Simulation summary

Task: estimate the BEEF-vdW on rev-vdW-DF2 geometries result for an ordered monolayer of the phosphonic acid C12H24F3O3P (R-PO(OH)2 → RPO3H* + ½ H2, R = 12,12,12-trifluorododecyl) on bare Al(111) (3.63 molecules per nm², 1 per cell) (remark: not checked against measurements).
Answer: work function of the uncoated surface 4.29 eV